Computed values

Crystal  Symmetry  Functional  Remark  Energy of mixing ΔE$_{mix}$ (reference states: UPdIn and UPtIn, both in space group P$\bar{6}$2m) [meV per atom]
U$_{3}$Pd$_{2}$PtIn$_{3}$  P$\bar{6}$, hexagonal  optB88-vdW  doubtful: it includes the strain energy of another functional's geometry  -17.14